## gas-phase ion-pair dissociation e⁻ + InH2Cl → InHCl⁺ + H⁻ + e⁻
PBE0-D3(BJ)//ωB97X-D3(BJ) results
remark: not checked against measurements
E_th (thermochemical, 0 K): 9.61 eV

## adsorbate-free Mo(110) against non-crystalline Si3N4 with 4.3 NH2 and 4.3 NH per square nanometre, initial uptake of bis(acetylacetonato)dioxomolybdenum after the inhibitor acetic acid (100 Pa; a full layer wherever it stays), gas-phase precursor at a pressure of 10 Pa
transition-state theory on r²SCAN+rVV10 (no better than guessing on published processes) results
remark: this method missed its lab check on sticking probabilities; first steps on ideal surfaces, not a film's selectivity; one patch of a glass that a learned potential made; the slab has a lower form; this approach missed its lab check on selectivity; uptake on Si3N4 is rough
log10 uptake rate on Mo(110) minus log10 uptake rate on Si3N4 at 150 °C: 19.1

## 2H-AlN, Cd(Al) defect, N↑ − N↓ equivalent to 1 μB at q = 0 and 0 μB at q = -1
DD-r²SCAN results
remark: such values missed their lab check
reorganisation energy λ for q = 0, starting at the q = -1 equilibrium geometry: 0.61 eV
S_HR in charge state 0, from the geometry of charge state -1: 12
effective vibrational quantum ħΩ at charge 0 along the generalized coordinate Q between charge states 0 and -1: 38 meV
reorganisation energy λ for q = -1, starting at the q = 0 equilibrium geometry: 0.70 eV
S_HR in charge state -1, from the geometry of charge state 0: 13
effective vibrational quantum ħΩ at charge -1 along the generalized coordinate Q between charge states 0 and -1: 43 meV

## C (Fd-3m), interstitial C next to interstitial H, charge +1, Cs symmetry, local vibrational mode: the highest of 6 found about its light atoms, mainly a stretch of C-H
HSE06 at r²SCAN's lattice results
harmonic vibrational frequency: 3823 1/cm

## adsorbed cyclo[CH(SiI3)CHCHCHCH] on the Si-terminated PtSi(011) surface (axes b < a < c)
optB88-vdW//rev-vdW-DF2 results
remark: the same calculation in rev-vdW-DF2 missed its lab check
adsorption energy, with more negative values meaning stronger binding: -2.42 eV
E_f (vs. HI(g), SiH4(g), CH4(g), H2(g)): 1.29 eV

## a-InGaZnO (In:Ga:Zn = 5:1:3), In atom (bonded to 6 O at 2.11 to 2.34 Å), no defects, quench #4
r²SCAN results
remark: such values missed their lab check, which had only other elements; a learned potential made the glass
¹¹⁵In quadrupolar coupling constant C_Q: -181 MHz
asymmetry parameter of the nuclear quadrupole interaction: 0.12

## the Σ41 (443)[1-10] symmetric tilt grain boundary in fcc Cu
r²SCAN + Landauer transport results
remark: this method missed its lab check; a lower structure may exist; may depend on the cell's size; the boundary changed form in its last relaxation
resistance-area product: 0.140 fΩ m²
mean reflection coefficient for electrons: 13.5 %
area-normalized Landauer conductance: 0.9662 ×10¹⁵ S/m²

## SiO2 on Si0.5Ge0.5(001) strained to Si, O atom (bonded to 2 Si at 1.59 to 1.65 Å with an angle of 163°; 1.6 Å from the defect's centre; 0.4 Å into the amorphous SiO2 from the interface) at a Si dangling bond (backed by one Ge, one O and one Si) (charge +1; 1.0 Å into the Si0.5Ge0.5 from the interface) in a stack
HSE results
remark: one small model of the interface; the alloy is an ordered stand-in
net charge on O from ground-state IAO population analysis: -0.86 e